compound & space group & functional & mean atomic volume [A^3/atom] \\
\hline
FNiO$_{3}$Sr$_{2}$ & #129 & PBEsol & 13.0 \\
CaLaIrPt & Amm2 & MACE-MPA-0 (machine-learned potential) & 23.9 \\